| Formula | Symmetry | Case | Theory | Remark | Result |
|---|---|---|---|---|---|
| Ag2CdSiTe4 | I-42m | - | DFT-PBEsol | - | cell volume per atom 30.7 A^3/atom |
| monoclinic NbV$_{6}$Mo$_{2}$ | C2/m, #12 | - | PET-MAD-S 1.6 (machine-learned potential) | - | cell volume per atom 14.5 A^3/atom |
| orthorhombic In$_{2}$AlAs$_{3}$ | C222$_{1}$, #20 | (110) surface plane, 11.3-Å-thick slab | DFT-r2SCAN | - | EA 3.77 eV |
| monoclinic CsSiTe$_{3}$ | Cc, #9 | neutral point defect V$_{Te}$ (site 4 of 6), 40-atom cell, μ$_{i}$ = μ$_{i}$(pure element) | DFT-r2SCAN | - | ΔE$_{f}$ 1.45 eV |
| MgPtAs | F-43m | - | r²SCAN+SOC | doubtful: it includes the strain energy of another functional's geometry | formation energy per atom -0.65 eV per atom |
| trigonal Ni$_{2}$H | P$\bar{3}$m1, #164 | neutral point defect V$_{Ni}$, 27-site supercell | DFT-r2SCAN | - | density of states within about 0.4 eV of the Fermi energy 0.913 states/eV per atom; spin polarization P close to the Fermi level -58.48 %; highest spin moment of any atom 0.572 μB |
| Ge3O4 | Pbam | (010) surface, 8.4 Å film | r²SCAN+rVV10 | - | EA 3.91 eV |
| β-niobium hemicarbide | P$\bar{3}$1m, #162 | point defect Rh$_{Nb}$, substitution level 1/18 | r²SCAN-L | doubtful: it includes the strain energy of another functional's geometry | substitution energy 1.05 eV |
| tetragonal AuCu$_{3}$ | I4/mmm, #139 | point defect Li$_{Cu}$ (site 1 of 2), substitution level 1/24 | DFT (LDA) | - | density of states within about 0.4 eV of the Fermi energy 0.270 states/eV per atom |
| monoclinic Sr$_{3}$La$_{3}$Si$_{4}$ | C2, #5 | neutral point defect V$_{Sr}$ (12-fold site), 30-site supercell | DFT-PBEsol | - | density of states within about 0.4 eV of the Fermi energy 0.762 states/eV per atom |
| hexagonal AuGa | P6$_{3}$/mmc, #194 | (11$\bar{2}$0) surface plane, 7.7-Å-thick slab | DFT-PBEsol | - | density of states within about 0.2 eV of the Fermi energy 0.355 states/eV per atom |
| trigonal SrY$_{2}$S$_{3}$ | P$\bar{3}$m1, #164 | point defect P$_{S}$ (next to 6 Y), substitution level 1/12 | vdW-DF3-opt2 | - | density of states within about 0.4 eV of the Fermi energy 0.303 states/eV per atom |